First-principles data

orthorhombic Ga5AlSb6 (#21)
functional: GGA-PBE
mean atomic volume: 30.1 A^3/atom

monoclinic Hg2ZnTe3 (#5)
functional: r²SCAN
lattice parameter a: 7.397 Å
b lattice parameter: 4.869 Å
c lattice constant: 10.33 Å

trigonal vanadium disulfide (#164), freestanding sheet, 3-layer stack
functional: DFT-LDA
E_vac − E_F: 5.78 eV

monoclinic BiSb3Se2Te4 (#8), As substituting for Te (site 1 of 4), 1/12 substitution
functional: r²SCAN+D3(BJ)
remark: doubtful: it includes the strain energy of another functional's geometry
ΔE_sub: 0.90 eV

tetragonal HfZrGe2O8 (#82), neutral Zr antisite on the Ge site (site 1 of 2), 24-atom host supercell
functional: HSE06@PBE
theoretical widest band gap in the vicinity of the Fermi level: 6.164 eV
theoretical HOMO-LUMO gap: 6.164 eV

NaAlSi, (100) film, about 8 Å thick, with Sn for the outermost Al
functional: PBE+D3(BJ)
E_vac − E_F: 3.66 eV

rhombohedral Sb3Se8 (#148)
functional: GGA-PBE
remark: doubtful: it relaxed to a cell whose proportions differ from the given one's by over 8%
θ_D^el: 143.8 K

tetragonal InGaAl2N4 (#82)
functional: DFT-LDA
theoretical widest band gap in the vicinity of the Fermi level: 2.259 eV
theoretical HOMO-LUMO gap: 2.259 eV